When a C atom (in C2H5Zn; bonded to 3 H and C) of the adsorbed product of the step ZnEt2 → ZnEt* + Et* on bare Cu(100) surface (coverage 0.99 per nm²) is calculated with RPBE ΔSCF on r²SCAN+rVV10 geometries (remark: its lab check passed, but had no case like this; the product may have lower forms), the EB(C 1s) (EF = 0, calibrated to one experimental line) is 284.48 eV. We ran DD-r²SCAN + one-dimensional multiphonon theory with HSE06 coupling on N on O's site in HfZrO4 [Pc] (on the O site with 2 Hf + 2 Zr neighbours at a mean 2.19 Å, net spin 1 μB at charge 0 and 0 μB at charge -1, in a metastable form at charge 0) (remark: one charge is never the lowest (negative U); the host also self-traps holes; from an extrapolated curve; depends on where the coupling is taken; such values missed their lab check badly, and real capture can be far faster) and found that its direct MPE hole capture cross section at 300 K (initial charge -1) is 1.5e-15 cm². When the gas-phase protolysis Co(acac)2 + (CH3)3CNH2 → Co((CH3)3CNH)(acac) + Hacac (Hacac: acetylacetone (enol), acac: acetylacetonate) is calculated with ωB97X-D3(BJ), the length of the new cobalt–nitrogen bond in the first reaction product is 1.82 Å, the Co-N Mayer BO (bond formed, product 1) is 0.97, the q_Hirshfeld(Co) in product 1 is 0.41 e, the length of the newly formed H–O bond in the second product is 1.01 Å and the H–O Mayer bond order in the second product (new bond) is 0.86. When the (N_O + Zn_Ga) complex in InGaZnO4 [P2/m] (with its cations ordered, on the O site with 2 Ga + 2 Zn neighbours at a mean 1.99 Å, net spin 2 μB at charge +2 and 1 μB at charge +1, in a metastable form at charge +2) is calculated with DD-r²SCAN (remark: one charge is never the lowest (negative U); such values missed their lab check), the Eem^vert (e⁻ capture, initial q = +2) is 0.82 eV, the vertical photoionization energy for electron emission from charge state +1 is 3.70 eV, the vertical emission energy for radiative hole capture at charge state +1 is 0.38 eV and the vertical optical ionization energy, hole to the valence band, initial charge state +2 is 3.26 eV. When a Ga atom (bonded to 4 O at 1.85 to 1.87 Å) in amorphous In-Ga-Zn oxide (In:Ga:Zn = 1:3:6) (defect-free, quenched sample 8) is calculated with r2SCAN (remark: such values missed their lab check; a learned potential made the glass; the sign means little, as η is near 1), the ⁷¹Ga NMR quadrupolar coupling parameter C_Q is 9.1 MHz and the electric-field-gradient (EFG) asymmetry η is 0.97. We ran r2SCAN on an O atom (bonded to 2 In, 1 Ga and 1 Zn; 3.59 Å from the defect) at an O vacancy (charge +2; the missing O was bonded to 1 In and 2 Ga; nearest metals In at 1.9 Å, Ga at 2.5 Å, Ga at 2.6 Å, Ga at 3.0 Å and Ga at 3.3 Å) in a-In–Ga–Zn–O with cation ratio In:Ga:Zn = 2:3:1 (remark: such values missed their lab check; a learned potential made the glass) and found that its oxygen-17 quadrupolar coupling C_Q is 4.21 MHz and its electric-field-gradient (EFG) asymmetry η is 0.58. We ran B3LYP-D4/C-PCM on the second transition state (TS2) of Si–Si bond oxidation by the HO2⁻ anion in water, Si(SiH3)(OH)2–SiH3 cluster model of Si (6 further explicit waters, etchant at 1 mol/L, multistep oxidation; at this point: Si-O forms, Si-Si breaks, O-O breaks and H transfer) and found that its Si–Si distance to the leaving group is 2.451 Å and its magnitude of the imaginary vibrational frequency is 457 cm^-1. We ran PBE0-D3(BJ)/SMD//B3LYP-D4 on aqueous-phase scission of the silicon–germanium bond in Si(OH)3-Ge(SiH3)3 (a molecular model for SiGe) by the F⁻ ion (3 further explicit waters, etchant at 1 mol/L, associative path) (remark: this method missed its lab check) and found that its ΔGRC relative to isolated reactants (T = 25 °C) is 10.7 kJ mol⁻¹, its ΔG‡(TS1) vs. separated reactants (Si–F formation, 25 °C) is 43.3 kJ mol⁻¹, its G(first intermediate, adduct) − G(separated reactants) at 25 °C is 25.5 kJ mol⁻¹, its G(TS2) − G(separated reactants) for the Si–Ge bond-breaking step at 25 °C is 23.7 kJ mol⁻¹, its Gibbs energy of the 2nd intermediate with respect to the infinitely separated reactants at 25 °C (bond ruptured, new group attached to the centre) is -23.1 kJ mol⁻¹ and its ΔG‡ for H transfer via TS3 measured from the separated reactants at 25 °C is 3.1 kJ mol⁻¹. We ran RPBE ΔSCF on r²SCAN+rVV10 geometries on a surface Al atom (bonded to H and 9 Al; level with the adsorbate-free surface's top heavy atom) beside the adsorbed product of the step B2H6 → H* + B2H5* (B2H6 dissociates at its B-H bond) on bare Al(111) surface (coverage 0.91 per nm²) (remark: its lab check passed, but had no case like this; the product may have lower forms) and found that its EB(Al 2p3/2) (EF = 0, calibrated to one experimental line) is 72.78 eV and its aluminum 2p3/2 core-electron binding energy shift (ΔCEBE) from the same level in the substrate is 0.13 eV. When H2SO4 attack on an In(OH)2(H2O)-OIn(OH)2(H2O) cluster representing In2O3 with In–O bond rupture in aqueous medium (3 further explicit waters, etchant at 1 mol/L, its parts already together, a path on which the metal first binds the new group) is calculated with LC-ωPBE-D3(BJ)/SMD//B3LYP-D4 (remark: this method missed its lab check; the metal has fewer neighbors than in many solids, so may react far more easily than its film; the metal may hold too few waters; ωB97M-V's barriers on metals are below measured ones; forms with a further bridge, which can be much lower, were left out), the log10 of the Eyring rate constant per bond (s⁻¹) at 25 °C and 1 M preassociated etchant is 2.7. When the band of the Hf-O stretch of OH bonded to Hf (mixed with the torsion of OH bonded to Hf; one mode per cell) at the reacting site before the step OH* + aniline → NHPh* + H2O on hydroxylated m-HfO2(-111) with 2.3 terminal and 2.3 bridging OH groups per nm² (1.3 nm² cell) is calculated with r²SCAN+rVV10, the contribution of the assigned motion to the band is 75 %. We ran transition-state theory on r²SCAN+rVV10 on the reaction Si-Si + H2 → Si-H + H-Si of one molecule with one Si-Si bond in SiN:H (Si-rich, amorphous, H content 13 at.%, model Si52N56H16) (at one 2.43 Å bond picked as typical, with the attacked Si bonded to 1 H, 2 N and 1 Si, and the leaving Si to 3 N and 1 Si at angles of 91°, 98° and 145° to the bond) (remark: not checked against measurements; the glass is a bond-switching model; other bonds change too; may be several orders of magnitude too high; no tunnelling or back reaction) and found that its log10 rate coefficient (s⁻¹, molecule already at the bond, 25 °C) is -27.2 and its decadic logarithm of the rate in s⁻¹, normalised per bond, with the dissolved molecules in equilibrium with 1 bar of gas at 25 °C is -31.9. We ran r²SCAN+rVV10 on the reaction H(g) → H(surface) on Ge(111), with one H on each top Ge atom, after adsorbing 4.8 H per nm² (1.25 nm² cell) (remark: this method missed its lab check on metals; a rebuilt layer, which a real surface needn't reach) and found that its avg. reaction energy, zero to current coverage is -2.12 eV. We ran ωB97M-V//ωB97X-D3(BJ) on the insertion reaction SiCl(CH3)3 + SiHCl → CH3Si(CH3)2SiHCl2 in the gas phase and found that its ratio of the Eckart tunneling-corrected to the uncorrected rate constant for the highest TS at 100 °C is 1, its ratio of the Eckart tunneling-corrected to the uncorrected rate constant for the highest TS at 200 °C is 1, its ratio of the Eckart tunneling-corrected to the uncorrected rate constant for the highest TS at 300 °C is 1 and its ratio of the Eckart tunneling-corrected to the uncorrected rate constant for the highest TS at 400 °C is 1. When an excess nitrogen atom in a-Ru37Ta37N26 (in one cell, at the most stable site, with nearby atoms Ru 2.00, Ta 2.04, Ta 2.05, Ta 2.06 Å away, without zero-point energy) is calculated with RPBE on rescaled r²SCAN geometries (remark: not checked against measurements; a learned potential made the glass), the absorption energy per atom at the most stable site relative to N2 gas is -0.77 eV. We ran HSE06-D3(BJ)//r²SCAN+rVV10 with a CCSD(T) cluster correction on the etch step (*N)2(*NH)Si(CH3) + HF(g) + H2O(g) → (*N)2SiF(CH3)···*NH2 + H2O(g) (HF adding across the Si-N back bond (to *NH), with H2O as the proton's relay) on β-Si3N4(0001) with NH2 and NH coverages of 6.0 and 6.0 nm⁻² (1.50 nm² cell) (remark: not checked against measurements; a better way to the gas may need less) and found that its desorption energy of the gas-phase product is 0.67 eV.